## asymmetric 40.5° grain boundary (5 -14 3)/(-5 -13 6) (Σ23) in fcc Au
r2SCAN + Landauer transport results
remark: this method missed its lab check; a form of nearly equal energy has another resistance
area-specific resistance: 0.257 fΩ m²
R̄ (incident from (5 -14 3) grain): 18.6 %
R̄ (incident from (-5 -13 6) grain): 18.1 %
Landauer conductance per unit area: 0.7166 ×10¹⁵ S/m²